amorphous In2O3 (a-In2O3), In atom (bonded to 4 O; to 5 O without the defect; 3.34 Å from the defect) at an O vacancy (charge +2; the missing O was bonded to 3 In; nearest metals In at 2.1 Å, In at 2.5 Å, In at 3.3 Å, In at 3.4 Å and In at 3.5 Å) / LAK on r2SCAN geometries (remark: such values missed their lab check, which had only other elements; a learned potential made the glass; includes a lasting rearrangement of the glass) / quadrupole coupling C_Q of ¹¹⁵In: 198 MHz
melt-quenched amorphous InGaZnO4 (quench rate 3 K/ps), O atom (bonded to 1 In, 2 Ga and 1 Zn; 2.18 Å from the defect) at an O vacancy (charge +2; the missing O was bonded to 1 In, 1 Ga and 2 Zn; nearest metals Zn at 1.8 Å, Zn at 1.8 Å, Ga at 2.7 Å, In at 3.0 Å and Zn at 3.0 Å) / HSE06 on r2SCAN geometries (remark: such values missed their lab check; a learned potential made the glass; includes a lasting rearrangement of the glass) / quadrupole coupling C_Q of ¹⁷O: -3.29 MHz
orthorhombic disilicon dinitride oxide (Si2N2O) (#36), Zn_Si, spin magnetic moments of 3 and 2 μB in charge states +1 and 0, respectively, metastable in charge state 0 / DD-r2SCAN (remark: the spin is unsure) / mass-weighted displacement ΔQ between the charge states (+1/0): 1.30 amu^½ Å / largest displacement of an atom between the charge states (+1/0): 0.12 Å
hexagonal gallium(III) nitride, N_Ga, spin magnetic moments of 0 and 1 μB in charge states 0 and -1, respectively, metastable in charge state 0 / r²SCAN (remark: such values missed their lab check) / relaxation energy (charge 0, from the geometry of charge -1): 0.71 eV / Huang Rhys factor (charge 0, from the geometry of charge -1): 19 / effective phonon energy (charge 0, along the 0/-1 configuration coordinate): 32 meV / relaxation energy (charge -1, from the geometry of charge 0): 0.52 eV / Huang Rhys factor (charge -1, from the geometry of charge 0): 18 / effective phonon energy (charge -1, along the 0/-1 configuration coordinate): 23 meV
anatase titania (#141), Ge_Ti, charge +1, spin 1/2, about Cs symmetry, nucleus: Ti with 6 O at 1.83 to 2.09 Å, 2.09 Å from the atom with the most spin / HSE / principal ⁴⁷Ti hyperfine value (smallest in size): 2.44 MHz / principal ⁴⁷Ti hyperfine value (middle in size): 2.98 MHz / principal ⁴⁷Ti hyperfine value (largest in size): 3.02 MHz / core-polarization part of the isotropic ⁴⁷Ti hyperfine coupling: -1.10 MHz
c-[CCCH(O)CCHCH]* → CCHCHCCCHO* on Mo(111) / harmonic transition-state theory on RPBE//rev-vdW-DF2 / log10 of the forward rate constant in s⁻¹ (200 °C): 10.2 / log10 of the forward rate constant in s⁻¹ (300 °C): 10.7 / log10 of the forward rate constant in s⁻¹ (400 °C): 11.0 / log10 of the backward rate constant in s⁻¹ (300 °C): -0.7
SiO2(101) surface (α-cristobalite) bearing 4.9 OH/nm² as single silanols, reaction O-Hf(NEtMe)3* + O → O-Hf(NEtMe)2(NMeCHMe)* + OH (hydrogen abstraction by a radical; following O-H* + Hf(NEtMe)4 → O-Hf(NEtMe)3* + HNEtMe; the grafted Hf is bonded to one O and one OH of the surface), 1.63 nm² simulation cell / r2SCAN+rVV10 / zero-point correction to the reaction energy (from the separated reactants to the separated products): -0.13 eV
In-Ga-Zn oxide (amorphous, 2:2:1 metal atomic ratio), H atom (of a hydroxyl; nearest O at 0.989 and 1.82 Å; its O has Zn at 2.01 Å (which has 4 O), In at 2.25 Å (5 O), In at 2.27 Å (6 O)) at interstitial H (charge -1; as a hydroxyl; nearest metals Zn at 2.6 Å, In at 2.7 Å, In at 2.8 Å, In at 3.0 Å and Ga at 3.2 Å) / LAK on r2SCAN geometries (remark: such values missed their lab check, which had only other elements; a learned potential made the glass; metals trap two of the electrons, and in HSE06 such forms are almost never as stable as charge +1; includes a lasting rearrangement of the glass) / quadrupole coupling C_Q of ²H: 0.223 MHz / field-gradient asymmetry η: 0.03
amorphous Si3N4 with 4.3 NH2 and 4.3 NH per nm², reaction N-H* + Ru(EtCp)2 → N-Ru(EtCp)* + EtCpH (Ru(EtCp)2 = bis(ethylcyclopentadienyl)ruthenium) at a full inhibitor layer of butyltrihydroxysilane (bound by Si(nBu)(OH)3 + NH2* → SiC4H11O3* + NH3; 3.4 per nm²), less one molecule per cell,, 1.16 nm² cell / HSE06-D3(BJ)//r2SCAN+rVV10 (remark: not checked against measurements; its edge-sharing tetrahedra may be unusually reactive; one patch of a glass that a learned potential made; the reference layer relaxed to a lower form; the separated products may be too high; the slab has a lower form) / reaction energy (from the separated reactants to the separated products): 2.35 eV
amorphous Ga2O3, O atom (neighbours Ga at 1.84 Å (which has 5 O), Ga at 1.85 Å (3 O), Ga at 1.90 Å (5 O); 2.99 Å from the defect) at interstitial H (charge -1; as H on metal; nearest metals Ga at 1.5 Å, Ga at 2.7 Å, Ga at 2.9 Å, Ga at 3.1 Å and Ga at 3.4 Å) / LAK ΔSCF on r2SCAN geometries (remark: not checked against measurements; a learned potential made the glass; usually not the lowest form at this charge; without the cell's charged background, about 0.2 eV higher per unit of positive charge) / core-level O 1s binding-energy shift (relative to its element's mean in the defect-free film): -0.02 eV
rearranged hydroxyl-terminated (OH) hexagonal La2O3(0001) slab after HCl adsorption at 6.7 molecules nm⁻², in-plane supercell area: 1.20 nm2 / r2SCAN+rVV10 (remark: a rebuilt layer, which a real surface needn't reach; from a provisional projection) / mean ICOHP of the intact back bonds to O before the modification (lifted surface La bonded to 2 Cl of the added atoms): -3.34 eV / mean ICOHP of the intact back bonds to O after the modification (lifted surface La bonded to 2 Cl of the added atoms): -3.09 eV
Cu (Fm-3m), H-N pair (interstitial H and interstitial N), 108-site supercell, 3.57 Å apart, sharing 1 host neighbour, H beside 6 Cu, N beside 6 Cu / r²SCAN (remark: not checked against measurements) / binding energy (positive if they attract): -0.026 eV
orthorhombic Au2PbP2 (gold lead phosphide) (#63), r²SCAN meta-GGA geometry, axes labelled b, c, a from longest to shortest / r²SCAN / ballistic conductance per area (across the (001) plane): 0.446 ×10¹⁵ S/m² / ballistic conductance per area (across the (100) plane): 0.508 ×10¹⁵ S/m² / ballistic conductance per area (across the (010) plane): 0.381 ×10¹⁵ S/m² / ballistic conductance per area (across the (110) plane): 0.511 ×10¹⁵ S/m² / ballistic conductance per area (across the (101) plane): 0.513 ×10¹⁵ S/m² / ballistic conductance per area (across the (011) plane): 0.446 ×10¹⁵ S/m²
O in place of one Al atom 4.2 Å below the Al/Ru-terminated RuAl(110) surface, O relaxes off the site / BEEF-vdW on rescaled rev-vdW-DF2 geometries (remark: the same calculation in rev-vdW-DF2 missed its lab check on pure metals) / substitution energy (O taken from gaseous H2O minus H2, Al returned to solid Al): 4.75 eV
addition reaction WOCl4 + HCl → W(OH)Cl5 in the gas phase / transition-state theory with Eckart tunneling on CCSD(T)//ωB97X-D3(BJ) (remark: not checked against measurements; may be far slower at low pressure; its basis overbinds saddles with such heavy atoms, so the barrier is probably too low) / log10 of the rate constant in cm³ molecule⁻¹ s⁻¹ (100 °C, high-pressure limit): -26.7 / log10 of the rate constant in cm³ molecule⁻¹ s⁻¹ (200 °C, high-pressure limit): -23.9 / log10 of the rate constant in cm³ molecule⁻¹ s⁻¹ (300 °C, high-pressure limit): -22.0 / log10 of the rate constant in cm³ molecule⁻¹ s⁻¹ (400 °C, high-pressure limit): -20.7
gas-phase dissociation AlMe(OSiH3)⁺ → AlMe + SiH3O⁺ (rearranged) / ωB97M-V//ωB97X-D3(BJ) (remark: not checked against measurements) / dissociation energy at 0 K: 3.81 eV
free-standing ZrO2 slab (parent phase: tetragonal P42/nmc, orientation: (112), cation layers: 8), hkl in the 3.6 × 3.6 × 5.2 Å cell setting, 3 NH3/37 Å² adsorbed on each face / r2SCAN+rVV10 (remark: not checked against measurements; it may have no barrier to the lower form; only metastable) / mean Bader charge of O bound to 3 cations (at the surface): -1.32 e / mean bond length of OH bound to 2 cations (at the surface): 2.29 Å / mean Bader charge of OH bound to 2 cations (at the surface): -0.73 e
gaseous SnCl3(StBu), name: (tert-butanethiolato)trichlorotin / binary-encounter-Bethe (BEB) theory on Hartree-Fock orbitals with an ωB97M-V threshold (remark: not checked against measurements) / total electron-impact ionization cross section at 70 eV: 25.3 Å² / total electron-impact ionization cross section at 100 eV: 24.4 Å² / total electron-impact ionization cross section at 200 eV: 19.0 Å² / total electron-impact ionization cross section at 500 eV: 10.9 Å² / total electron-impact ionization cross section at 1000 eV: 6.55 Å²
interstitial H in a stack of monoclinic HfO2(001) between TaC(001) electrodes, 1.9 Å from the electrode's outer plane at interface 1, 7.5×10¹³ per cm² / HSE (remark: one site in one model) / number of Bader electrons that the electrode gains from the defect: -0.46 / Bader charge of the H atom: -0.57 e
amorphous In-Ga-Zn oxide (In:Ga:Zn = 1:1:2), O atom (bonded to 1 In, 1 Ga and 2 Zn; 3.74 Å from the defect) at an O vacancy (charge 0; the missing O was bonded to 1 In and 2 Zn; nearest metals In at 1.8 Å, Zn at 1.8 Å, Zn at 2.2 Å, Zn at 2.8 Å and In at 3.4 Å) / r²SCAN (remark: not checked against measurements; a learned potential made the glass; with the core hole its sign may differ) / initial-state O 1s binding-energy shift (relative to its element's mean in the defect-free film): -0.23 eV / initial-state O 1s binding-energy shift (relative to the same atom without the defect): -0.30 eV
the aqueous oxidation of the Si-H bond of SiH(GeH3)F-H (a cluster model of SiGe) by H2O2, 3 further explicit waters, etchant at 1 mol/L, multistep oxidation / ωB97M-V/SMD//B3LYP-D4 (remark: this method missed its lab check) / gas-phase electronic part of the Gibbs energy barrier at 25 °C: 56.3 kJ/mol / continuum solvation part of the Gibbs energy barrier at 25 °C: -1.8 kJ/mol / zero-point part of the Gibbs energy barrier at 25 °C: 0.2 kJ/mol / thermal enthalpy part of the Gibbs energy barrier at 25 °C: -0.3 kJ/mol / entropic (-TΔS) part of the Gibbs energy barrier at 25 °C: 49.8 kJ/mol
wurtzite aluminum nitride (#186), Se_N, charge state -1, free-carrier scattering neglected, defect concentration 1 × 10²⁰ cm⁻³, directionally averaged / PBEsol (partly with r2SCAN force constants) + T-matrix and Boltzmann transport (remark: the same calculation in r2SCAN missed its lab check on dopants that give free carriers; the defect's scattering is probably a little low) / reduction of the lattice thermal conductivity at 300 K: 67 % / added thermal resistivity at 300 K: 6.5 m K/kW
gas-phase dissociation AsCl2(SMe)⁻ → AsCl(SMe) + Cl⁻ / ωB97M-V//ωB97X-D3(BJ) (remark: not checked against measurements) / dissociation energy at 0 K: 1.22 eV
trigonal intermetallic Cu2Al3 (#164), V_CuV_Al / r²SCAN (remark: not checked against measurements; its lowest form is 2 × Cu vacancy plus Cu on Al's site; a lower path may exist) / migration volume (along c): 5.7 Å³ / Vineyard attempt frequency (along c): 0.79 THz / magnitude of the saddle's imaginary frequency (along c): 2.4 THz
In-Ga-Zn oxide (amorphous, 1:3:2 metal atomic ratio), Ga atom (neighbours O at 1.86, 1.88, 1.88 and 1.94 Å; nearest metal Ga at 3.04 Å; 3.99 Å from the defect) at an O vacancy holding one H (charge 0; as H on metal; the missing O was bonded to 1 Ga and 3 Zn; nearest metals Zn at 1.4 Å, Ga at 1.8 Å, Ga at 3.2 Å, Zn at 3.4 Å and Ga at 3.6 Å) / LAK on r2SCAN geometries (remark: a learned potential made the glass; this form is never the stable one in HSE06) / net s spin on the atom (in its PAW sphere): 0.002 electrons / net p spin on the atom (in its PAW sphere): 0.002 electrons / net d spin on the atom (in its PAW sphere): 0.000 electrons
wurtzite zinc(II) oxide (#186), F_O-N_O associate, q = +1, S = 1/2, approximate Cs symmetry / PBEsol on HSE06 geometries / net spin on all the F atoms: 0.00 electrons / net spin on all the N atoms: 0.45 electrons / net spin on all the O atoms: 0.35 electrons / net spin on all the Zn atoms: 0.21 electrons
ZnF2 bulk (P42/mnm), etch reaction ZnF2(s) + 2 HCOOH(g) → Zn(HCOO)2(g) + 2 HF(g) / r2SCAN+rVV10 / overall reaction energy per atom removed: 2.33 eV
dissociation of adsorbed SiCl3I to adsorbed SiCl3 and I on Sc/Si-terminated ScSi(010) (unit cell with c < a < b) / RPBE//rev-vdW-DF2 (remark: it probably has a faster way to split; no saddle, as the path falls straight to the products; a reactant or product has no intact minimum) / energy of the proposed path's top relative to the gas-phase reactant: -2.13 eV
neutral Ni atom interacting with a neutral Au atom in vacuum, lowest electronic state found, classical scattering, repulsive part of the potential, vs. center-of-mass energy / scalar-relativistic MP2 (remark: not checked against measurements) / momentum-transfer cross section (at 100 eV): 4.42 Å²
Ti at the Σ5 (001) twist grain boundary in fcc Rh, substituting for Rh, 1.38 solute atoms per nm² / r2SCAN + Landauer transport (remark: this method missed its lab check on pure metals' clean boundaries; may not be converged) / specific resistance added to the clean boundary's: 0.050 fΩ m² / specific resistance: 0.448 fΩ m² / mean electron reflection probability: 51.6 % / Landauer conductance per area: 1.152 ×10¹⁵ S/m²
interstitial C at the metastable form of the coincidence interface of Al-terminated θ-CuAl2(001) with Ta-terminated WC-type TaN(0001), lowest-energy interstitial site, 1 solute per 1.08 nm², 3:15 surface-cell coincidence, twist 15°, TaN strain 0.1% and -3.7% / r²SCAN (remark: not checked against measurements; an idealized interface, with no sites tried inside the TaN; the clean interface may be only metastable) / segregation energy from an interstitial site in bulk CuAl2 (negative if bound): -0.48 eV
HfCl4 on an initially clean (100) surface of TaC, molecular adsorption, coverage 0.78 nm⁻² / rev-vdW-DF2 / shortest bond from adsorbate Hf to surface C: 2.09 Å